| Crystal | System | Functional | Remark | Energy change from the stoichiometric interface (relative to O2 and N2 at 0 K, uncorrected) [eV per O replaced] |
|---|---|---|---|---|
| a shorted capacitor of polar (Pca21) ZrO2 (001) between Ti-ended TiN(111) electrodes | 8 cation planes thick, rock-salt TiN strained to fit the film, abrupt single-domain model, polarization counted from cubic fluorite, with 1/2 O removed and 1/2 N added for each outermost cation at its top interface, polarized toward the top interface | RPBE on r2SCAN+rVV10 geometries | not checked against measurements; includes any change in the interface's reconstruction | 1.67 |